First-principles data

Within PBE+D3(BJ), a two-dimensional crystal of trigonal TiSTe (P3m1) (thickness of 2 layers) is found to have a mean NN distance of 2.523 Å, a thickness d from the bottommost to the topmost atom of 9.303 Å and an average interlayer spacing of 6.136 Å.